Simulation summary

Crystal	Symmetry	Functional	Result
CoNi15Al4	P4/mmm	r2SCAN	3d orbital population per Co atom (occupied states) 7.7; DOS-weighted average of E − EF over occupied Co 3d states -3.01 eV; 3d orbital population per Ni atom (occupied states) 8.8; DOS-weighted average of E − EF over occupied Ni 3d states -2.17 eV; 3p orbital population per Al atom (occupied states) 2.4; DOS-weighted average of E − EF over occupied Al 3p states -4.39 eV
C12H12F12	P-1	r2SCAN+rVV10	avg. Bader vol. (C) 6.0 Å³; avg. Bader vol. (H) 6.1 Å³; avg. Bader vol. (F) 14.6 Å³
Sr3Ge2Si2	Immm	r2SCAN	4s orbital population per Ge atom (occupied states) 1.5; DOS-weighted average of E − EF over occupied Ge 4s states -8.84 eV; 4p orbital population per Ge atom (occupied states) 3.5; DOS-weighted average of E − EF over occupied Ge 4p states -2.81 eV; 3p orbital population per Si atom (occupied states) 3.2; DOS-weighted average of E − EF over occupied Si 3p states -3.49 eV
Ba3NiOs2O9	P-3m1	HSE06	largest absolute integrated magnetization in any Ni atomic sphere 1.76 Bohr magnetons; largest absolute integrated magnetization in any Os atomic sphere 1.31 Bohr magnetons; largest absolute integrated magnetization in any O atomic sphere 0.18 Bohr magnetons